At the r2SCAN meta-GGA level, a Zn atom (bonded to 5 O at 1.99 to 2.19 Å) (the higher in coupling of 2 such) in low-density a-InGaZnO4 (ρ = 5.24 g/cm³) (sample 5, generated by quenching, no defect introduced) (remark: such values missed their lab check; a learned potential made the glass) shows a nuclear quadrupole coupling constant C_Q of ⁶⁷Zn of 19.5 MHz and an asymmetry parameter η of the electric field gradient tensor of 0.73.